Calculations on OsBaAsO₆ (#149) with MACE-MPA-0 (machine-learned potential) (remark: not the ground state) yield a Voigt–Reuss–Hill shear modulus of 37.01 GPa, a Young's modulus E in the Hill approximation of 97.04 GPa, a C11 of 176.0 GPa, a C12 of 77.97 GPa, a C13 of 44.73 GPa and a C33 of 113.6 GPa.

With PET-OMAD-S (machine-learned potential), we obtain for Hf5Ga2C3 (R-3m) a Voigt–Reuss–Hill shear modulus of 101.5 GPa, a Young's modulus E in the Hill approximation of 246.4 GPa, a C11 of 288.6 GPa, a C12 of 79.50 GPa, a C13 of 80.37 GPa and a C33 of 238.8 GPa.

With PBEsol, we obtain for HgSr₂Ge (#225) a Voigt–Reuss–Hill shear modulus of 25.50 GPa, a Young's modulus E in the Hill approximation of 62.51 GPa, a C11 of 68.70 GPa, a C12 of 22.66 GPa, a C44 of 27.30 GPa and a Poisson's ratio ν_H in the Hill approximation of 0.226.

Calculations on Al₃Mo₃Nb₂TaTi₃ (#35) with PET-OMAD-S (machine-learned potential) yield a Voigt–Reuss–Hill shear modulus of 69.55 GPa, a Young's modulus E in the Hill approximation of 181.3 GPa, a maximum phonon frequency at Γ (simulation cell) of 322.2 1/cm, an enthalpy of mixing ΔH_mix from the P4mm end members TiNbMoAl and TiTaMoAl of 0.355 meV atom⁻¹, a Poisson's ratio ν_H in the Hill approximation of 0.304 and a longitudinal wave speed c_L in a polycrystal of 5.707 km s⁻¹.

With PET-MAD-S 1.6 (machine-learned potential), we obtain for Sb₃AlP₃As (#38) (remark: doubtful: it relaxed to a cell whose proportions differ from the given one's by over 8%) a Voigt–Reuss–Hill shear modulus of 15.05 GPa, a Young's modulus E in the Hill approximation of 40.36 GPa, a maximum phonon frequency at Γ (simulation cell) of 297.8 1/cm, a Poisson's ratio ν_H in the Hill approximation of 0.341, a longitudinal wave speed c_L in a polycrystal of 3.460 km s⁻¹ and a v_t (polycrystal) of 1.700 km s⁻¹.

With PBEsol, we obtain for RbRhS2 (R-3m) a Voigt–Reuss–Hill shear modulus of 39.19 GPa, a Young's modulus E in the Hill approximation of 99.35 GPa, a C11 of 153.3 GPa, a C12 of 46.50 GPa and a C13 of 42.53 GPa.

With PET-MAD-S 1.6 (machine-learned potential), we obtain for Nb₂TaSi₃C₆ (#156) a Voigt–Reuss–Hill shear modulus of 105.8 GPa, a Young's modulus E in the Hill approximation of 270.5 GPa, a C11 of 365.7 GPa, a C12 of 97.21 GPa, a C13 of 122.7 GPa and a C33 of 422.3 GPa.

With PET-OMat-S (machine-learned potential), we obtain for NiPdSi₂ (#25) a Voigt–Reuss–Hill shear modulus of 52.97 GPa, a Young's modulus E in the Hill approximation of 143.1 GPa, a Poisson's ratio ν_H in the Hill approximation of 0.351, a longitudinal wave speed c_L in a polycrystal of 5.716 km s⁻¹, a v_t (polycrystal) of 2.740 km s⁻¹ and a θ_D from the mean sound velocity of 389.9 K.

Calculations on Ga₃Au₂Ca (#191) with PET-MAD-S 1.6 (machine-learned potential) yield a Voigt–Reuss–Hill shear modulus of 18.58 GPa, a Young's modulus E in the Hill approximation of 51.30 GPa, a C11 of 92.54 GPa, a C12 of 50.66 GPa, a C13 of 58.21 GPa and a C33 of 142.8 GPa.

With PET-OMat-S (machine-learned potential), we obtain for Ni2CuGa (P4/mmm) a Voigt–Reuss–Hill shear modulus of 72.60 GPa, a Young's modulus E in the Hill approximation of 190.1 GPa, a C11 of 242.6 GPa, a C12 of 112.8 GPa, a C13 of 143.6 GPa and a C33 of 210.8 GPa.

Calculations on OsLaNaH₆ (#216) with PET-MAD-S 1.6 (machine-learned potential) yield a Voigt–Reuss–Hill shear modulus of 35.97 GPa, a Young's modulus E in the Hill approximation of 90.31 GPa, a C11 of 114.8 GPa, a C12 of 34.90 GPa, a C44 of 33.55 GPa and a Poisson's ratio ν_H in the Hill approximation of 0.255.

With LDA, we obtain for NiK₂Cl₄ (#123) a Voigt–Reuss–Hill shear modulus of 11.80 GPa, a Young's modulus E in the Hill approximation of 29.62 GPa, a C11 of 40.28 GPa, a C12 of 6.34 GPa and a C13 of 13.71 GPa.

Calculations on KH₄WNS₄ (#82) with rev-vdW-DF2 yield a Voigt–Reuss–Hill shear modulus of 4.40 GPa, a Young's modulus E in the Hill approximation of 11.90 GPa, a C11 of 22.71 GPa, a C12 of 5.75 GPa and a C13 of 9.49 GPa.

Calculations on Cu₃SbTe₄ (#121) with MACE-MPA-0 (machine-learned potential) yield a Voigt–Reuss–Hill shear modulus of 12.31 GPa, a Young's modulus E in the Hill approximation of 33.79 GPa, a C11 of 55.23 GPa, a C12 of 38.43 GPa, a C13 of 38.61 GPa and a C33 of 55.61 GPa.

With PET-OMat-S (machine-learned potential), we obtain for Ga₇NAs₆ (#146) a Voigt–Reuss–Hill shear modulus of 43.25 GPa, a Young's modulus E in the Hill approximation of 106.7 GPa, a C11 of 130.9 GPa, a C12 of 36.98 GPa, a C13 of 29.96 GPa and a C33 of 144.2 GPa.

Calculations on PtSiS (#29) with PET-MAD-S 1.6 (machine-learned potential) yield a Voigt–Reuss–Hill shear modulus of 87.46 GPa, a Young's modulus E in the Hill approximation of 216.6 GPa, a Poisson's ratio ν_H in the Hill approximation of 0.238, a longitudinal wave speed c_L in a polycrystal of 5.435 km s⁻¹, a v_t (polycrystal) of 3.187 km s⁻¹ and a θ_D from the mean sound velocity of 414.0 K.

Calculations on In₂BeSiN₄ (#121) with SevenNet-0 (machine-learned potential) yield a Voigt–Reuss–Hill shear modulus of 69.67 GPa, a Young's modulus E in the Hill approximation of 180.9 GPa, a C11 of 203.0 GPa, a C12 of 111.5 GPa, a C13 of 119.3 GPa and a C33 of 244.4 GPa.

Calculations on SrTi2N3 (Immm) with MACE-MPA-0 (machine-learned potential) yield a Voigt–Reuss–Hill shear modulus of 76.03 GPa, a Young's modulus E in the Hill approximation of 191.9 GPa, a Poisson's ratio ν_H in the Hill approximation of 0.262, a longitudinal wave speed c_L in a polycrystal of 6.968 km s⁻¹, a v_t (polycrystal) of 3.957 km s⁻¹ and a θ_D from the mean sound velocity of 559.3 K.

Calculations on MnBaP (#129) with SevenNet-0 (machine-learned potential) yield a Voigt–Reuss–Hill shear modulus of 12.90 GPa, a Young's modulus E in the Hill approximation of 33.34 GPa, a C11 of 71.76 GPa, a C12 of 20.87 GPa, a C13 of 10.04 GPa and a C33 of 34.14 GPa.

Calculations on PtSnZr₂S₈ (#156) with rVV10 yield a Voigt–Reuss–Hill shear modulus of 25.33 GPa, a Young's modulus E in the Hill approximation of 63.26 GPa, a C11 of 139.6 GPa, a C12 of 34.51 GPa and a C13 of 16.56 GPa.

Calculations on Ta2NbSi (Ama2) with PET-MAD-S 1.6 (machine-learned potential) yield a Voigt–Reuss–Hill shear modulus of 65.12 GPa, a Young's modulus E in the Hill approximation of 172.0 GPa, a maximum phonon frequency at Γ (simulation cell) of 271.1 1/cm, a Poisson's ratio ν_H in the Hill approximation of 0.321, a longitudinal wave speed c_L in a polycrystal of 4.527 km s⁻¹ and a v_t (polycrystal) of 2.327 km s⁻¹.

Calculations on SnGe₂SiS₈ (#81) with PBEsol yield a Voigt–Reuss–Hill shear modulus of 13.22 GPa, a Young's modulus E in the Hill approximation of 32.57 GPa, a C11 of 38.08 GPa, a C12 of -0.74 GPa and a C13 of 21.57 GPa.

Calculations on Bi₂CsF₇ (#65) with optB88-vdW yield a Voigt–Reuss–Hill shear modulus of 18.54 GPa, a Young's modulus E in the Hill approximation of 49.68 GPa, a Poisson's ratio ν_H in the Hill approximation of 0.340, a longitudinal wave speed c_L in a polycrystal of 3.687 km s⁻¹ and a v_t (polycrystal) of 1.816 km s⁻¹.

Calculations on PtW₂Ti (#40) with PET-OMAD-S (machine-learned potential) yield a Voigt–Reuss–Hill shear modulus of 97.30 GPa, a Young's modulus E in the Hill approximation of 258.7 GPa, a Poisson's ratio ν_H in the Hill approximation of 0.330, a longitudinal wave speed c_L in a polycrystal of 4.821 km s⁻¹, a v_t (polycrystal) of 2.431 km s⁻¹ and a θ_D from the mean sound velocity of 326.2 K.